Simulation summary

[a mean-field microkinetic model on r2SCAN+rVV10//rev-vdW-DF2 (worse than guessing on published processes)] thermal Ni2Al3 ALD on Al-terminated Ni2Al3(10-11) with the amidinate precursor Ni(Me-amd)2 pulsed before the co-reactant AlH(CH3)2, doses: 10 Pa for 2 s then 100 Pa for 10 s, with 5 s purges, Me-amd: N,N'-dimethylacetamidinate (remark: this model missed its lab check; growth from the precursor alone may be false; the precursor already loosens a ligand as it lands; the model has no sink for the precursor's carbon, so any that stays limits growth; saturation is unsure, as dense layers rebuild the surface; the cycles deposit an excess of the co-reactant's metal, with solid C favoured; the co-reactant alone keeps depositing its own metal; not yet steady): net areal density of Al atoms added per cycle at 200 °C = 1.8 atoms/nm², net areal density of Ni atoms added per cycle at 200 °C = 0.00 atoms/nm²
[a mean-field microkinetic model on r2SCAN+rVV10//rev-vdW-DF2 (worse than guessing on published processes)] thermal ALD of CuAl on Al/Cu-terminated η2-CuAl(001) (axes b < c < a) from Cu(acac)2, then AlCl3, then H2, doses: 10 Pa for 2 s then 100 Pa for 10 s then 100 Pa for 10 s, with 5 s purges, acac: acetylacetonate (remark: this model missed its lab check; growth from the precursor alone may be false; the precursor already loosens a ligand as it lands; the model has no sink for the precursor's carbon, so any that stays limits growth; saturation is unsure, as dense layers rebuild the surface; no growth of CuAl, with solid Al2O3 favoured; that may be false, as this functional puts deposition too far uphill): net areal density of Al atoms added per cycle at 100 °C = 0.00 atoms/nm², net areal density of Cu atoms added per cycle at 100 °C = 0.00 atoms/nm², net areal density of Al atoms added per cycle at 200 °C = 0.00 atoms/nm², net areal density of Cu atoms added per cycle at 200 °C = 0.00 atoms/nm², net areal density of Al atoms added per cycle at 300 °C = 0.00 atoms/nm², net areal density of Cu atoms added per cycle at 300 °C = 0.00 atoms/nm²